DFT results

WTe2 (tungsten ditelluride), isolated sheet, two layers, turned 180°, Te over a hollow by hybrid DFT (HSE06) (remark: doubtful: the step to a band edge, which was taken from another method's bands, may not hold here) → calculated band gap 1.60 eV
tetragonal Bi4O4TeS [P4/mmm, tetragonal], 1 + 1 superlattice by PBE+D3 → calculated band gap 0.00 eV
tetragonal AlBSb2 [P-4m2, tetragonal] by hybrid DFT (HSE06) → calculated band gap 0.50 eV
orthorhombic CsO (cesium peroxide) [Immm, orthorhombic] by DFT (PBE) → calculated band gap 1.75 eV
BSb (boron antimonide), isolated sheet, two layers, parallel, Sb over Sb by LDA+SOC → calculated band gap 0.00 eV
trigonal MoWS3Se [P3m1, trigonal], 1 + 1 superlattice by DFT (LDA) → calculated band gap 0.69 eV
TiSe2, sheet, two layers, turned 180°, Se over Se by WC → calculated band gap 0.28 eV
La2CF [R-3m] by WC → calculated band gap 0.00 eV
WS2 (tungsten disulfide), isolated sheet, two layers, parallel, S over S by HSE06@PBE → calculated band gap 2.21 eV
WSeTe, isolated sheet, two layers, turned 180°, Te over W by optB88-vdW → calculated band gap 0.74 eV
FeI2 (iron(II) iodide), isolated sheet, two layers, parallel, I over Fe by DFT (LDA) → calculated band gap 0.00 eV
CaBrCl [P2/m], 1 + 1 superlattice by DFT (r2SCAN) → calculated band gap 5.40 eV